Computed values

harmonic phonons in HSE06 (as a correction to r2SCAN's) gives KCuS2 (Cmcm) (element: Cu) a HSE06 rms displacement of Cu along one axis at 0 K of 0.0497 Å and a HSE06 rms displacement of Cu along one axis at 298 K of 0.145 Å.
harmonic phonons in HSE06 (as a correction to r2SCAN's) gives CuKS (Pnma, orthorhombic) (element: Cu) a HSE06 rms displacement of Cu along one axis at 0 K of 0.0574 Å and a HSE06 rms displacement of Cu along one axis at 298 K of 0.167 Å.